First-principles data

Task: estimate the mBEEF result for LuFeC₂ (space group P4/nmm) (remark: doubtful: it includes the strain energy of another functional's geometry).
Answer: formation energy -0.23 eV atom⁻¹

Q: What does DFT-PBEsol give for La₂SeO₅ (space group Aem2) (remark: doubtful: it includes the strain energy of another functional's geometry)?
A: The formation energy is -2.48 eV atom⁻¹.

Task: estimate the hybrid DFT (HSE06) result for Sc5SbBi4 (space group I4/m) (remark: doubtful: it includes the strain energy of another functional's geometry).
Answer: formation energy -0.92 eV atom⁻¹

Q: What does DFT (r2SCAN) give for Y₃Ni₂Cu₃ (space group P-62m)?
A: The formation energy is -0.26 eV atom⁻¹.